With TASK on r2SCAN+rVV10 geometries, we obtain for 2H-WSe2 (P63/mmc) with Ru on 4.17% of the W sites (6.7×10²⁰ cm⁻³) (bulk layered crystal, periodic array of neutral dopants, at the undoped r2SCAN+rVV10 lattice, site symmetry mm2, no spin-orbit coupling) (remark: not checked against measurements; another form is close in energy, and other methods may prefer it) an energy of the conduction-band valley at fractional position 0.25 along the K→H line relative to the conduction-band minimum, undoped host of 0.097 eV, a doping-induced change in the separation from the CB minimum of the conduction valley at 0.25 of the way from K to H of -0.039 eV, a depth of the K hole valley below the top of the valence band in the undoped host of 0.222 eV and a doping-induced change in the energy separation between the valence band maximum and the valence valley at K of -0.028 eV.